- Nb2MoRu (P4/mmm): DFT-PBEsol formation energy -0.24 eV/atom